First-principles data

GGA-PBEsol predicts that Ni₂PdS₄ in No. 141 has an a-axis lattice constant of 6.744 Å and a lattice constant c of 9.535 Å.